## YRh₂Si₂ in I4/mmm
r2SCAN results
resistivity at 300 K: 19.0 μΩ cm

## tellurium trioxide (TeO₃) in P6₃22, 300 K
r2SCAN results
lattice thermal conductivity: 46 W/(m K)
isotopically pure lattice thermal conductivity: 48 W/(m K)
lattice thermal conductivity in 100 nm grains: 21 W/(m K)
lattice thermal diffusivity: 17 mm²/s
isochoric heat capacity: 2.70 MJ/(m³ K)
heat capacity weighted anharmonic linewidth percent of frequency: 0.70

## BaMg₄Ge₃ in P4/mmm
r2SCAN results
percent change of axes for 1 percent of volume (a): 0.32
percent change of axes for 1 percent of volume (c): 0.36

## MgC2 in P42/mnm
r2SCAN results
volume: 12.7 Å³ per atom

## hexagonal Ni₂In
r2SCAN results
bulk modulus: 155 GPa

## orthorhombic lanthanum tantalate
r2SCAN results
percent change of axes for 1 percent of volume (a): 0.12
percent change of axes for 1 percent of volume (b): 0.64
percent change of axes for 1 percent of volume (c): 0.23

## As₂TeSe₂ in R3̄m, valence-band holes
HSE06 + spin-orbit coupling results
Seebeck coefficient at 300 K (doping 1e+18 per cm³): 514 μV/K
Seebeck coefficient at 300 K (doping 1e+19 per cm³): 319 μV/K
Seebeck coefficient at 300 K (doping 1e+20 per cm³): 149 μV/K
Seebeck coefficient at 300 K (doping 1e+21 per cm³): 54 μV/K

## monocalcium aluminate (CaAl₂O₄) in P2₁/m, conduction electrons
HSE06 + spin-orbit coupling results
Seebeck coefficient at 900 K (doping 1e+18 per cm³): -742 μV/K
Seebeck coefficient at 900 K (doping 1e+19 per cm³): -544 μV/K
Seebeck coefficient at 900 K (doping 1e+20 per cm³): -348 μV/K
Seebeck coefficient at 900 K (doping 1e+21 per cm³): -161 μV/K

## YIn(PO₄)₂ in I4̄m2
r2SCAN results
highest polar longitudinal frequency: 1186 cm-1

## nickel trifluoride (NiF₃) in R3̄, 600 K
r2SCAN+U results
lattice thermal conductivity (a): 4.9 W/(m K)
lattice thermal conductivity (b): 4.9 W/(m K)
lattice thermal conductivity (c): 6.8 W/(m K)

## Ti₅S₈ in C2/m
r2SCAN results
vibrational free energy (50 K): 45 meV/atom
vibrational free energy (100 K): 43 meV/atom
vibrational free energy (200 K): 32 meV/atom
vibrational free energy (298 K): 11 meV/atom
vibrational free energy (600 K): -94 meV/atom
vibrational free energy (1000 K): -292 meV/atom

## La₂MnN₃ in Immm
r2SCAN results
formation energy: -1.28 eV per atom

## InGeSe₃ in P3̄1m, 600 K
r2SCAN+rVV10 results
median speed (heat carriers along the best direction): 1.9 km/s
median lifetime (heat carriers along the best direction): 7.0 ps

## Ca4Bi2O in I4/mmm
r2SCAN+rVV10 results
mean phonon frequency (Ca): 172 cm-1
mean phonon frequency (Bi): 76 cm-1
mean phonon frequency (O): 290 cm-1

## Ca3N2 in R-3c
r2SCAN results
highest phonon frequency: 522 cm-1
highest longitudinal phonon frequency at gamma: 522 cm-1
mean phonon frequency: 270 cm-1
Debye temperature of the mean phonon frequency: 517 K
widest phonon gap: 0 cm-1
zero point energy: 50.1 meV/atom

## Al₃CrS₆ in R3
r2SCAN results
highest phonon frequency: 440 cm-1
highest longitudinal phonon frequency at gamma: 431 cm-1
mean phonon frequency: 269 cm-1
Debye temperature of the mean phonon frequency: 516 K
widest phonon gap: 0 cm-1
zero point energy: 50.0 meV/atom